Simulation summary

| Crystal | Case | Theory | Remark | Result |
|---|---|---|---|---|
| single C atom on a freestanding 1H-MoS2 monolayer with one S vacancy in the top surface | - | transition-state theory on RPBE-D3(0) on r2SCAN+rVV10 geometries | not checked against measurements; bonds of the sheet break open; new bonds form within the sheet; a lower site may be missing; only between two bound sites, not for getting free; rough, by a factor of ten or more; no tunnelling | decadic log of the permeation rate constant (s⁻¹) from the landing site, approach from above, 25 °C -60.7; decadic log of the permeation rate constant (s⁻¹) from the landing site, approach from above, 400 °C -19.6 |
| one S atom on an unsupported h-BN monolayer with a 21.8° misorientation tilt boundary of five- and seven-membered rings bearing B–B bonds | the relaxed defect's two sides differ, and one is called the upper | transition-state theory on RPBE-D3(0) on r2SCAN+rVV10 geometries | not checked against measurements; bonds of the sheet break open; a lower site may be missing; the atom probably desorbs more easily than it passes; rough, by a factor of ten or more; no tunnelling | decadic log of the permeation rate constant (s⁻¹) from the landing site, approach from above, 25 °C -65.5; decadic log of the permeation rate constant (s⁻¹) from the landing site, approach from above, 400 °C -22.0 |
| lone Br atom on free-standing monolayer h-BN with a four-atom defect hole consisting of one B site and its three neighbouring sites | - | transition-state theory on r2SCAN+rVV10 | not checked against measurements; bonds of the sheet break open; rough, by a factor of ten or more; no tunnelling | log10 of the hopping rate in 1/s over the barrier through the sheet, from the landing position at 25 °C -14.5; log10 ν₀ for crossing through the sheet from the landing site, 25 °C (ν₀ in s⁻¹) 11.5; log10 of the hopping rate in 1/s over the barrier through the sheet, from the landing position at 400 °C 0.1; log10 ν₀ for crossing through the sheet from the landing site, 400 °C (ν₀ in s⁻¹) 11.6 |
| one He atom on free-standing pristine monolayer 1H-MoSe2 | - | transition-state theory on RPBE-D3(0) on r2SCAN+rVV10 geometries | not checked against measurements; rough, by a factor of ten or more; no tunnelling | log10 of the through-sheet barrier-crossing rate (s⁻¹ per pore, from the gas phase at 1 bar, 25 °C) -73.6; log10 of the through-sheet barrier-crossing rate (s⁻¹ per pore, from the gas phase at 1 bar, 400 °C) -28.8 |
| one Cl atom on free-standing graphene with a divacancy whose 4 rim atoms are replaced by N and O in turn | - | transition-state theory on RPBE-D3(0) on r2SCAN+rVV10 geometries | not checked against measurements; bonds of the sheet break open; the atom probably desorbs more easily than it passes; rough, by a factor of ten or more; no tunnelling | log10 of the hopping rate in 1/s over the barrier through the sheet, from the landing position at 25 °C -26.4; log10 of the hopping rate in 1/s over the barrier through the sheet, from the landing position at 400 °C -4.9 |
| single F atom on a freestanding 1H-MoS2 monolayer with one S vacancy in the top surface | - | transition-state theory on r2SCAN+rVV10 | not checked against measurements; bonds of the sheet break open; the atom probably desorbs more easily than it passes; rough, by a factor of ten or more; no tunnelling | decadic log of the permeation rate constant (s⁻¹) from the landing site, approach from above, 25 °C -88.0; log10 of the prefactor for crossing the barrier through the sheet in s⁻¹ (from where it lands from above, 25 °C) 12.7; decadic log of the permeation rate constant (s⁻¹) from the landing site, approach from above, 400 °C -31.8; log10 of the prefactor for crossing the barrier through the sheet in s⁻¹ (from where it lands from above, 400 °C) 12.8 |
| one Si atom on a free-standing trigonal-prismatic (1H) WSe2 monolayer with one missing Se in each face at the closest possible spacing | - | transition-state theory on r2SCAN+rVV10 | not checked against measurements; bonds of the sheet break open; only between two bound sites, not for getting free; leaving the opening costs more; rough, by a factor of ten or more; no tunnelling | log10 of the hopping rate in 1/s over the barrier through the sheet, from the landing position at 25 °C -17.0; log10 ν₀ for crossing through the sheet from the landing site, 25 °C (ν₀ in s⁻¹) 12.9; log10 of the hopping rate in 1/s over the barrier through the sheet, from the landing position at 400 °C -0.3; log10 ν₀ for crossing through the sheet from the landing site, 400 °C (ν₀ in s⁻¹) 12.9 |
| one Ar atom on free-standing graphene with a four-atom hole (one C and its three neighbours) | - | transition-state theory on rev-vdW-DF2 on r2SCAN+rVV10 geometries | not checked against measurements; assumes that the spin changes freely; rough, by a factor of ten or more; no tunnelling | log10 of the through-sheet barrier-crossing rate (s⁻¹ per pore, from the gas phase at 1 bar, 25 °C) -80.6; log10 of the through-sheet barrier-crossing rate (s⁻¹ per pore, from the gas phase at 1 bar, 400 °C) -32.6 |
| one Ne atom on free-standing monolayer 1H-MoS2 with a vacancy of one Mo and all its six S neighbours | - | transition-state theory on r2SCAN+rVV10 | not checked against measurements; the empty opening is metastable; rough, by a factor of ten or more; no tunnelling | log10 of the through-sheet barrier-crossing rate (s⁻¹ per pore, from the gas phase at 1 bar, 25 °C) 0.2; decadic logarithm of the pre-exponential factor for sheet penetration (s⁻¹ per opening, free-gas reference at 1 bar, 25 °C) 6.6; log10 of the through-sheet barrier-crossing rate (s⁻¹ per pore, from the gas phase at 1 bar, 400 °C) 3.9; decadic logarithm of the pre-exponential factor for sheet penetration (s⁻¹ per opening, free-gas reference at 1 bar, 400 °C) 6.8 |
| one Si atom on free-standing graphene with a four-atom hole (one C and its three neighbours) | - | transition-state theory on RPBE-D3(0) on r2SCAN+rVV10 geometries | not checked against measurements; bonds of the sheet break open; only between two bound sites, not for getting free; leaving the opening costs more; rough, by a factor of ten or more; no tunnelling | log10 of the hopping rate in 1/s over the barrier through the sheet, from the landing position at 25 °C -6.6; log10 of the hopping rate in 1/s over the barrier through the sheet, from the landing position at 400 °C 4.1 |
| one Se atom on an unsupported h-BN monolayer with a 21.8° misorientation tilt boundary of five- and seven-membered rings bearing B–B bonds | the relaxed defect's two sides differ, and one is called the upper | transition-state theory on RPBE-D3(0) on r2SCAN+rVV10 geometries | not checked against measurements; bonds of the sheet break open; the atom probably desorbs more easily than it passes; rough, by a factor of ten or more; no tunnelling | decadic log of the permeation rate constant (s⁻¹) from the landing site, approach from above, 25 °C -79.1; decadic log of the permeation rate constant (s⁻¹) from the landing site, approach from above, 400 °C -28.2 |
| one Ar atom on a free-standing trigonal-prismatic (1H) MoS2 monolayer with one missing S in each face at the closest possible spacing | - | transition-state theory on HSE06-D3(BJ) on r2SCAN+rVV10 geometries | not checked against measurements; bonds of the sheet break open; new bonds form within the sheet; rough, by a factor of ten or more; no tunnelling | log10 of the through-sheet barrier-crossing rate (s⁻¹ per pore, from the gas phase at 1 bar, 25 °C) -87.3; log10 of the through-sheet barrier-crossing rate (s⁻¹ per pore, from the gas phase at 1 bar, 400 °C) -35.4 |
| single H2S molecule on freestanding graphene with a pore formed by removing two fused rings (ten carbons) and capping each of the 8 edge atoms with one H | - | transition-state theory on HSE06-D3(BJ) on r2SCAN+rVV10 geometries | not checked against measurements; a lower path may be missing; rough, by a factor of ten or more; no tunnelling | log10 of the through-sheet barrier-crossing rate (s⁻¹ per pore, from the gas phase at 1 bar, 25 °C) -3.4; log10 of the through-sheet barrier-crossing rate (s⁻¹ per pore, from the gas phase at 1 bar, 400 °C) 1.5 |